Calculated properties

compound & space group & functional & remark & heat of formation [eV per atom] \\
\hline
GeC & P63/mmc & rev-vdW-DF2 & - & 0.8 \\
CaGaF5 & C2/m, monoclinic & AM05 & doubtful: it includes the strain energy of another functional's geometry & -3.2 \\
Nb3Mn & P4/nmm & HSE06 & not the ground state & 0.1 \\
Li2LaSbTe3S & Pm, monoclinic & r²SCAN & - & -1.2 \\